First-principles data

LaSF (lanthanum fluorosulfide) [P-6m2], (11-20) slab, t_film = 4.1 Å | DFT (PBEsol) | specific surface energy: 0.6 J/m2